MgO in No. 225, neutral interstitial lithium atom (Li_i), supercell size: 54 atoms, chemical potential limit: Mg-rich; PBE+D3 (remark: doubtful: it includes the strain energy of another functional's geometry); energy of formation 4.26 eV
SiO2 in No. 33; HSEsol; calculated bandgap energy 7.34 eV; vs expt.: SiO2 (phase not stated): band gap = 9.0 eV (indirect)
W in Im-3m, neutral H interstitial, 32-atom cell; PBE; maximum change in position of a host atom 0.066 Å
CrV4Ta in No. 216, niobium at the tantalum position (Nb_Ta), 1 in every 4 substituted; PBE; energy of substitution 0.23 eV
(10-10)-oriented wurtzite ZnSe surface in No. 186, 6.9 Å thick; PBEsol; surface energy per unit area 0.36 J/m^2; vs expt.: ZnSe (F-43m): surface energy = 0.6 J/m² ((110) face, fracture energy, fracture experiments)
(010)-oriented ZnBe3O4 surface in No. 38, 10.2 Å thick; PBE+D3 (remark: doubtful: it includes the strain energy of another functional's geometry); surface energy per unit area 3.86 J/m^2
TiSeTe in No. 156, atomically thin sheet, 1-layer-thick film; rev-vdW-DF2 (remark: doubtful); work function 4.96 eV
WTi in No. 11, neutral tungsten monovacancy (V_W), calculated in a cell of 32 atoms; r2SCAN; N(E) within ~0.4 eV of EF 1.143 states/eV per atom
(11-20)-oriented CaHCl surface in No. 194, 3.8 Å thick; HSE06@PBE; electron affinity (EA) 1.78 eV
β-GaSe in No. 194, atomically thin sheet, 3L; PBE+D3(BJ); electron affinity (EA) 4.00 eV; vs expt.: GaSe (phase not stated): electron affinity = 3.35 eV
(100)-oriented InPt2As surface in No. 31, 5.5 Å thick; LDA; work function 4.98 eV
ZnTa2S4 in No. 164, atomically thin sheet, 1-layer-thick film; PBE+D3(BJ); calculated lowest direct bandgap 0.892 eV
Ca2N in No. 166; PBEsol; E_f -0.86 eV/atom
PtGe2 in Pnnm, (001) surface, 11.7 Å film; PBEsol; average nearest-neighbor distance 2.462 Å; separation of the film's two opposite outermost atomic planes 9.999 Å; shortest interatomic distance d_min 2.421 Å
(11-20)-oriented Ge5Si surface in No. 156, 6.0 Å thick hydrogen-passivated film; PBE; electron affinity (EA) 3.40 eV
Ga2Nb3 in No. 127; PBEsol (remark: doubtful: it includes the strain energy of another functional's geometry); E_f -0.41 eV/atom